First-principles data

CsPtGa4Sn2 (space group P4/mmm) | r²SCAN+rVV10 | volumetric mass density 7.51 g/cm^3 | cohesive energy Ec 3.51 eV atom⁻¹ | density of states at the Fermi energy 0.468 per eV per atom